## bare TiN(100), reaction MoO2Cl2 → MoO2Cl* + Cl* at a full inhibitor layer of 1,2-ethanedithiol (bound by ethanedithiol → C2H5S2* + ½ H2; 3.4 per nm²), less one molecule per cell,, 1.78 nm² cell
r²SCAN+rVV10 results
remark: an unconfirmed saddle; the reference layer relaxed to a lower form
Bader charge of the reacting Ti atom at the transition state: 1.93 e
Bader charge of the reacting Mo atom at the transition state: 2.18 e
Bader charge of the reacting Cl atom at the transition state: -0.70 e